First-principles data

| crystal | space group | functional | remark | result |
|---|---|---|---|---|
| RbBaPSe4 | P21/m | r2SCAN+rVV10 shifted to the HSE06 gap | - | computed offset of the absorption onset above the band gap 0.24 eV; E_onset (direct absorption, α = 10/μm) 3.52 eV; α at 589 nm (direct transitions only) 0.00 per μm; photovoltaic efficiency limit of a 0.5 μm film from direct optical transitions 9.8 % |
| NaSr3PdO6 | R-3c | DFT (r2SCAN) | - | logarithmic volume derivative of the magnetic moment 0.09; bulk modulus B 103 GPa |
| Cr2TeSe2 | Immm | DFT (r2SCAN) | - | rigidity modulus 32.4 GPa; tensile modulus 82.1 GPa; Poisson's coefficient ν 0.27; mass per unit volume 5.59 g/cm³; bulk modulus B 57.6 GPa; A^U 0.80 |
| IrPdBi6 | R-3 | r2SCAN+rVV10 | - | ΔEf 0.01 eV/atom |
| La8MgCu2 | C2/m | DFT (r2SCAN) | - | mean atomic volume 31.4 A^3/atom |
| SrSAt | C2/m | r2SCAN+rVV10 | - | energy above the hull (EAH) 27 meV atom⁻¹; mass per unit volume 4.96 g/cm³; formation energy with SOC -1.571 eV/atom |
| Mg5AgIn2 | Imm2 | DFT (r2SCAN) | - | mean atomic volume 21.4 A^3/atom |
| Rb3Ba2PuO6 | C2/m | r2SCAN shifted to the HSE06 gap | - | E_onset (direct absorption, α = 1/μm) 3.75 eV; computed offset of the absorption onset above the band gap 0.70 eV; E_onset (direct absorption, α = 10/μm) 5.09 eV; α at 589 nm (direct transitions only) 0.00 per μm; photovoltaic efficiency limit of a 0.5 μm film from direct optical transitions 0.4 % |
| Nd2CdGe2 | P4/mbm | DFT (r2SCAN) | - | mean Bader atomic volume of neodymium 21.7 Å^3; mean Bader atomic volume of cadmium 26.8 Å^3; mean Bader atomic volume of germanium 25.9 Å^3 |
| V2Fe2Co2GeSi | P-4m2 | DFT (r2SCAN) | - | mean Bader atomic volume of vanadium 9.2 Å^3; mean Bader atomic volume of iron 11.7 Å^3; mean Bader atomic volume of cobalt 11.4 Å^3; mean Bader atomic volume of germanium 13.8 Å^3; mean Bader atomic volume of silicon 12.5 Å^3 |
| Ti9In2Ga | P4/mmm | DFT (r2SCAN) | metallic, and in good metals electrons carry most of the heat | ratio of bulk to shear moduli (K/G) 2.96; speed of longitudinal sound waves 5.13 km s⁻¹; transverse speed of sound 2.47 km s⁻¹; mean sound velocity vm 2.78 km s⁻¹; ΘD 316 K; minimum lattice thermal conductivity κ_min 0.81 W m-1 K-1 |
| Sr6PtSb2 | P-62m | r2SCAN+rVV10 | - | mean atomic volume 34.8 A^3/atom |
| BaHfPt | P4/nmm | DFT (r2SCAN) | - | interband imaginary permittivity ε″ at 0.5 eV 19; interband imaginary permittivity ε″ at 0.75 eV 18; interband imaginary permittivity ε″ at 1 eV 12; interband imaginary permittivity ε″ at 1.25 eV 12; interband imaginary permittivity ε″ at 1.5 eV 16; interband imaginary permittivity ε″ at 2 eV 13 |
| NbFeIr | Imma | DFT (r2SCAN) | - | elastic stiffness constant C44 122 GPa; elastic stiffness constant C55 134 GPa; elastic stiffness constant C66 87.8 GPa |
| TaRhGa | P6_3/mmc | DFT (r2SCAN) | - | unscreened plasma frequency 5.61 eV; Fermi velocity vF (rms) 5.87 ×10⁵ m/s; ρλ 10.2 ×10⁻¹⁶ Ω m²; minimum plasma energy ħω_p 4.29 eV; maximum plasma frequency 7.58 eV; ρ × λ (best axis) 6.28 ×10⁻¹⁶ Ω m² |
| Y8PtAs3Se4 | R-3m | DFT (r2SCAN) | - | ΔEf -1.89 eV/atom |